Calculated properties

According to HISS, CZTSe [I-42m] (+2% biaxial strain in the (110) plane) has a calculated E_gap of 1.08 eV. When unstrained Cu2ZnSnSe4 (kesterite) is measured, the band gap is 1.0 eV (direct).

At the r²SCAN level, Sc5Al2N7 [R-3m] (+1.5% biaxial strain in the (0001) plane) shows an a-axis length of 3.147 Å, a lattice parameter c of 52.60 Å, a crystallographic density D_x of 4.160 g/cm3, a mean nearest-neighbour distance of 2.193 Å, a min. Al–1NN distance of 2.136 Å and a longest Al bond length in the first coordination shell of 2.136 Å.

According to GGA-PBEsol, Cd2Zn3Se4Te [Imm2] has a calculated E_g^dir of 0.505 eV.

According to r2SCAN+D3(BJ), Sn₃S₅Se [P31m] (+1.5% biaxial strain in the (0001) plane) (remark: without LO-TO splitting) has a highest-frequency Γ mode without LO–TO splitting of 325 1/cm.